{"compound": "trigonal CoAl2", "space_group": "P-3m1", "method": "PBE", "remark": "without LO-TO splitting", "top zone-centre optical mode [cm-1]": 342}
{"compound": "cubic ordered Ge0.125Si0.875", "space_group": "P-43m", "system": "(001) plane strained biaxially by -1.2%", "method": "LDA", "remark": "without LO-TO splitting", "top zone-centre optical mode [cm-1]": 510}
{"compound": "rhombohedral SbScSe2Te", "space_group": "R3m", "method": "PBE+D3(BJ)", "remark": "without LO-TO splitting", "top zone-centre optical mode [cm-1]": 255}
{"compound": "Pd5TlSe", "space_group": "P4/mmm", "method": "PBEsol", "remark": "without LO-TO splitting", "top zone-centre optical mode [cm-1]": 211}